WMoTe2S2, freestanding sheet by HSEsol => IP 5.4 eV
HfO2 (space group Pca21), (100) surface, 5.3 Å film by GGA-PBE => IP 7.2 eV
GeBi2Te4 (space group R-3m), freestanding sheet, 1 layer by r²SCAN => IP 5.4 eV
Sn3PbS2Se2, sheet by rSCAN (remark: doubtful) => IP 4.6 eV
B1 barium selenide, (110) surface, 13.9 Å film by HSE06@PBE => IP 4.5 eV; vs observed: BaSe (cubic, Fm-3m): ionisation energy 4.7 eV (298 K, photoelectric threshold)
InGa5Se4S2 (space group Cm), sheet, 1 layer by HSE06@PBE (remark: doubtful) => IP 6.4 eV
M'-yttrium tantalate, (010) surface, 5.4 Å film by GGA-PBEsol => IP 7.7 eV
HfZr3S2Se4Te2, freestanding sheet by rev-vdW-DF2 (remark: doubtful) => IP 5.1 eV
Ga3AsSb2 (space group I-4m2), (100) surface, 6.3 Å film by PBEsol+D3(BJ) => IP 4.6 eV
MgPb4SnS6 (space group P2/m), (110) surface, 10.8 Å film by GGA-PBEsol => IP 4.7 eV
γ-HAlO2 (space group Cmc21), freestanding sheet, 2 layers by PBE+D3 => IP 5.8 eV
lithium niobate, (10-11) surface slab, about 9 Å thick, with S for the outermost O by GGA-PBE => IP 7.0 eV
TiPdSi2 (space group Pmc21), (010) surface, 4.8 Å film by GGA-PBEsol => IP 4.8 eV
CdHgSSe (space group P3m1), (11-20) surface, 8.5 Å film by r²SCAN => IP 6.0 eV
GaAl2NAs2 (space group Imm2), (100) surface, 7.6 Å film by GGA-PBE => IP 5.2 eV
wulfenite (lead molybdate) (space group I41/a), (001) surface, 6.0 Å film by r²SCAN => IP 7.4 eV
ordered Hf0.6Zr0.4S2 (space group C2/m), freestanding sheet, 1 layer by PBE+D3(BJ) => IP 6.4 eV
Sr2OS (space group R-3m), (11-20) surface, 7.8 Å film by PBE0@PBE => IP 5.3 eV
Bi4Sb2Te2S7, freestanding sheet by vdW-DF-C09 => IP 6.1 eV
SnGeN2 (space group Ima2), (010) surface, 7.8 Å film by RPBE => IP 4.4 eV
α-quartz silica (space group P3221), (0001) surface, 5.4 Å film by PBEsol+D3 => IP 8.3 eV; vs observed: SiO2 (amorphous): ionisation energy 9.4 eV
BN (space group P-6m2), sheet, 3 layers by GGA-PBEsol => IP 5.9 eV
MgO (space group Fm-3m), (110) surface, 8.9 Å film by PBE0@PBE => IP 6.4 eV; vs observed: MgO (Fm-3m): ionisation energy 6.7 eV (MIES)
SnSiGe2 (space group I-42d), (110) surface, 4.2 Å film, hydrogen-capped by GGA-PBEsol => IP 5.0 eV
WMoS4 (space group Pm), sheet, 1 layer by HSE06@PBE => IP 6.0 eV
Sb2SeTe2 (space group R3m), sheet, 1 layer by PBE+D3(BJ) (remark: doubtful) => IP 5.4 eV
CsCNO (space group Pnma), (001) surface, 11.2 Å film by GGA-PBE => IP 5.7 eV
rock-salt cadmium oxide, (001) surface, 14.1 Å film by r²SCAN => IP 5.0 eV
gallium germanium telluride, neutral Ge on the Te site in a sheet, 24-atom cell by GGA-PBE (remark: doubtful) => IP 4.9 eV
MgCdZnO3 (space group P3m1), (11-20) surface, 10.1 Å film by HSE06@PBE => IP 6.8 eV
rock-salt rubidium hydride, (001) surface, 11.9 Å film by LDA => IP 3.3 eV
GeSb2Te4 (space group R3m), sheet, 1 layer by HSEsol (remark: doubtful) => IP 5.5 eV